DFT results

Calculations on ordered Cd0.5Zn0.5In0.5Al0.5AsS (P21) with r²SCAN yield a formation energy of -0.69 eV per atom.

Calculations on Na3Ga3SiSe8 (P4/nbm) with r²SCAN yield a formation energy of -0.92 eV per atom.